Calculated properties

Compound, Case, Functional, Remark, Result
wurtzite GaN co-doped with Zn (8.33% of cation sites) and Ta (4.17% of cation sites), "stress-free, single Ga42Zn4Ta2N48 special quasirandom structure, collective polarization reversal through the hexagonal-BN-like intermediate", GGA-PBEsol, the same calculation in r2SCAN+rVV10 missed its lab check; real films switch at far lower fields, forward intrinsic coercive field (maximum-slope estimate from the switching path) 32.1 MV/cm; intrinsic Ec from the steepest slope of the path (backward) 33.1 MV/cm
cubic Dy2O3, Si-for-O substitution (Si_O), G0W0 from r²SCAN + r²SCAN relaxation energies, an unsure finite-size correction; the host's gap may be too narrow; the carriers probably lie mostly on the host's atoms; not converged with the cell's size; not checked against measurements; 4f levels left out, (+4/+3) transition level above the valence band 3.49 eV